Simulation summary

With transition-state theory on HSE06-D3(BJ)//r2SCAN+rVV10, we obtain for the reaction O-H* + AlMe2(OiPr) → O-AlMe2* + iPrOH (AlMe2(OiPr) = isopropoxodimethylaluminium) on OH-terminated amorphous HfO$_{2}$ (6.7 OH nm⁻²) (1.19 nm² cell, gas at 10 Pa) (remark: r2SCAN+rVV10 missed its lab check on sticking probabilities; one patch of a glass that a learned potential made) a base-10 logarithm of the reactive sticking coefficient, 250 °C of 0.0.
Calculations on the aqueous GeH(SiH$_{3}$)(OH)-SiH$_{3}$ + HF$_{2}$⁻ reaction (Ge–Si cleavage, SiGe cluster model) (3 further explicit waters, etchant at 1 mol/L, direct path with no adduct) with ωB97M-V/C-PCM//B3LYP-D4 (remark: this method missed its lab check; the change with temperature is unreliable; ωB97M-V's barriers for Ge and SiGe are far above those from measured etch rates) yield a log10 of the per-bond transition state theory rate in s⁻¹ at 80 °C in 1 M etchant of -9.5.
With CCSD(T)//ωB97X-D3(BJ), we obtain for the gas-phase dissociative electron attachment e⁻ + NiCl2(PH3) → NiCl(PH3)⁻ + Cl (remark: not checked against measurements; a large triples correction) a thermochemical threshold at 0 K of 1.11 eV.
Calculations on Ti incorporated on the Al sublattice in zinc-blende aluminum phosphide [F-43m] (charge +1, no free-carrier scattering) with HSE06 (partly with r2SCAN force constants) + T-matrix and Boltzmann transport (remark: the same calculation in r2SCAN missed its lab check on dopants that give free carriers; the defect's scattering is probably a little low) yield a lattice thermal conductivity κ$_{L}$ (300 K, 1e17 defects/cm³) of 105 W/mK, a κ$_{lat}$(300 K) at a defect concentration of 1×10¹⁸ cm⁻³ of 104 W/mK, a lattice thermal conductivity at 300 K for a defect concentration of 1 × 10¹⁹ cm⁻³ of 95.2 W/mK, a κ$_{ph}$ (T = 300 K, N$_{def}$ = 1 × 10²⁰ cm⁻³) of 59.7 W/mK and a lattice thermal conductivity at 300 K for a defect concentration of 1 × 10²¹ cm⁻³ of 23.1 W/mK.
With RPBE//rev-vdW-DF2, we obtain for the elementary step CHC(CF$_{3}$)O* + * → CC(CF$_{3}$)O* + H* on Rh(211) (remark: not checked against measurements) a surface reaction energy ΔE, each adsorbate in its own cell of -0.38 eV.
Calculations on one H2O molecule in organosilicate glass (SiCOH) with CH2 as a quarter of its bridges (modelled as Si32C16O48H32) (at one cell's lowest site, centred 2.19 Å from the nearest atom of the undisturbed glass, closest contact H to O 1.96 Å) with rev-vdW-DF2 on r2SCAN+rVV10 geometries (remark: not checked against measurements; the glass is a bond-switching model) yield a solution energy (relative to the free gas, negative if bound) of -0.43 eV.
With r²SCAN, we obtain for an In atom (bonded to 5 O; 3.14 Å from the defect) at interstitial H (charge -1; as H on metal; nearest metals In at 1.7 Å, In at 2.4 Å, In at 3.1 Å, Zn at 3.3 Å and Zn at 3.6 Å) in a-In–Ga–Zn–O with cation ratio In:Ga:Zn = 4:2:3 (remark: such values missed their lab check, which had only other elements; a learned potential made the glass; usually not the lowest form at this charge; the sign means little, as η is near 1) a ¹¹⁵In C_Q of -316 MHz and an electric-field-gradient (EFG) asymmetry η of 0.98.
Calculations on the etch step (*O)3Si(OH) + HF(g) → (*O)2SiF(OH) + *OH (HF breaking the Si-O back bond) on α-cristobalite SiO$_{2}$(101) with a single-silanol density of 4.9 × 10^14 cm⁻² (1.63 nm² cell) with transition-state theory on r2SCAN+rVV10 (remark: this method missed its lab check on barriers; a higher saddle may lie on the way) yield a log10 of the rate per empty site in s⁻¹ for gas-phase reactant at 1 Torr crossing the barrier at 250 °C of -4.1, a log10 of the rate per empty site in s⁻¹ for gas-phase reactant at 1 Torr crossing the barrier at 600 °C of -1.5, a lg(k/s⁻¹) at 25 °C, reactant already adsorbed of -9.7, a lg(k/s⁻¹) at 250 °C, reactant already adsorbed of -0.2 and a lg(k/s⁻¹) at 600 °C, reactant already adsorbed of 4.9.
With GGA-PBEsol, we obtain for w-Al$_{0.83}$Sc$_{0.17}$N with mutually compensating cation and nitrogen vacancies (2.08% and 2.08% of the respective sublattices) (stress-free, one quasi-random Al39Sc8N47 cell, single domain) a piezoelectric strain coefficient d$_{33}$ of 14.9 pm/V, a piezoelectric strain coefficient d$_{31}$ of -5.2 pm/V, a piezoelectric strain coefficient d$_{15}$ of -3.1 pm/V and a thin-film piezoelectric coefficient d33,f along c, substrate-clamped of 9.72 pm/V.
Calculations on an O atom (bonded to 3 In and 1 Zn; to 2 In and 2 Zn without the defect; 2.75 Å from the defect) at an O vacancy holding two H (charge 0; as two H on metals; the missing O was bonded to 4 In and 1 Zn; nearest metals Zn at 1.7 Å, In at 2.4 Å, In at 2.6 Å, In at 2.7 Å and In at 2.7 Å) in amorphous In-Zn-O with In:Zn = 5:1 with LAK on r2SCAN geometries (remark: such values missed their lab check; a learned potential made the glass) yield a C_Q (e²qQ/h) of ¹⁷O of -2.02 MHz.
With LAK on r2SCAN geometries, we obtain for an In atom (bonded to 6 O at 2.05 to 2.46 Å) in a-In–Ga–Zn–O with cation ratio In:Ga:Zn = 5:1:3 (defect-free, quenched sample 4) (remark: such values missed their lab check, which had only other elements; a learned potential made the glass) a ¹¹⁵In C_Q of 163 MHz.
Calculations on Ni diffusion by exchange with a vacancy in hafnium nitride [Fm-3m] (on N's site, paired with a vacancy of N) with RPBE on r2SCAN geometries (remark: not checked against measurements) yield a solute–vacancy binding energy (positive = attractive) of 0.10 eV.
Calculations on Cu on Ga's site in wurtzite GaN [P63mc] (net spin 1 μB at charge -1 and 0 μB at charge -2) with r²SCAN (remark: such barriers missed their lab check, and real ones can be far lower) yield an electron capture barrier E$_{b}$ (classical, CCD, initial charge state q = -1) of 0.07 eV, an electron capture barrier from Marcus theory (initial charge state -1) of 0.07 eV and a hole capture barrier from Marcus theory (initial charge state -2) of 2.24 eV.
With HSE, we obtain for W incorporated on the In sublattice in wurtzite indium nitride [P6$_{3}$mc] (remark: a further charge may be stable; this method missed its lab check) a highest stable charge state of 3 e and a lowest stable charge state of 0.00 e.
With r2SCAN-D4//ωB97X-D3(BJ), we obtain for the gas-phase dissociative electron attachment e⁻ + Ti(OMe)3 → Ti(OMe)2⁻ + OCH3 (remark: not checked against measurements) a thermochemical threshold at 0 K of 4.21 eV.
With scalar-relativistic Hartree-Fock, we obtain for the V + Lu system (two neutral atoms in free space) (lowest electronic state found, relative to the separate atoms) (remark: not checked against measurements) a pair potential V(r) at r = 0.7 Å of 625.0 eV, a pair potential V(r) at r = 0.8 Å of 362.6 eV, a pair potential V(r) at r = 0.9 Å of 215.1 eV, a pair potential V(r) at r = 1 Å of 132.6 eV, a pair potential V(r) at r = 1.1 Å of 85.24 eV and a pair potential V(r) at r = 1.2 Å of 56.18 eV.